Calculations on MgNi2In (P63/mmc) with r2SCAN yield a unit-cell parameter a of 4.276 angstrom, a lattice parameter c of 7.583 angstrom, a ρ of 7.094 g/cc and an average nearest-neighbor distance of 2.489 angstrom.
With HSE06, we obtain for ScYSrTe₄ (P2/m) (biaxial ε_∥ = +1.6%, (001) plane) a unit-cell parameter a of 7.570 angstrom, a b-axis lattice constant of 4.426 angstrom, a lattice parameter c of 8.014 angstrom, a ρ of 4.739 g/cc, an average nearest-neighbor distance of 3.039 angstrom and a shortest Y–X distance (X in the first shell) of 3.037 angstrom.
Calculations on KNa2CuO2 (I4mm) with PBEsol yield a unit-cell parameter a of 4.379 angstrom, a lattice parameter c of 10.54 angstrom, a ρ of 2.968 g/cc and an average nearest-neighbor distance of 2.111 angstrom.
With r²SCAN+D3(BJ), we obtain for InGaSe3 (Cmc21) a unit-cell parameter a of 3.929 angstrom, a b-axis lattice constant of 20.23 angstrom, a lattice parameter c of 6.446 angstrom, a ρ of 5.464 g/cc, an average nearest-neighbor distance of 2.458 angstrom and an average distance from Se to the nearest atom of 2.418 angstrom.
With rVV10, we obtain for MnFeS2 (P-4m2) (remark: doubtful) a unit-cell parameter a of 3.758 angstrom, a lattice parameter c of 5.095 angstrom, a ρ of 4.036 g/cc and an average nearest-neighbor distance of 2.277 angstrom.
Calculations on Hg₂MgTe₃ (Imm2) (at 4 GPa) with HSE06 yield a unit-cell parameter a of 4.519 angstrom, a b-axis lattice constant of 13.46 angstrom, a lattice parameter c of 6.310 angstrom, a ρ of 6.993 g/cc, an average nearest-neighbor distance of 2.729 angstrom and a shortest Hg–X distance (X in the first shell) of 2.763 angstrom.
Calculations on GaNbHf₂ (P4/mmm) with r2SCAN yield a unit-cell parameter a of 3.457 angstrom, a lattice parameter c of 6.393 angstrom, a ρ of 11.29 g/cc and an average nearest-neighbor distance of 2.919 angstrom.
With r2SCAN, we obtain for ZrTi2Pd3Zn6 (Imm2) a unit-cell parameter a of 4.385 angstrom, a b-axis lattice constant of 13.14 angstrom, a lattice parameter c of 6.253 angstrom, a ρ of 8.278 g/cc and an average nearest-neighbor distance of 2.644 angstrom.